At the r2SCAN meta-GGA level, an O atom (bonded to 1 Ga and 3 Zn; 2.48 Å from the defect) at an O vacancy holding two H (charge 0; as two H on metals; the missing O was bonded to 3 In and 1 Ga; nearest metals Ga at 1.7 Å, In at 2.1 Å, In at 2.3 Å, In at 2.6 Å and Zn at 3.4 Å) in amorphous InGaZnO4 (remark: not checked against measurements; a learned potential made the glass; with the core hole its sign may differ) shows an initial-state contribution to the O 1s binding energy shift from the average over O atoms in the defect-free film of 0.22 eV and an initial-state oxygen 1s core-electron binding energy minus that of the same atom without the defect of -0.23 eV.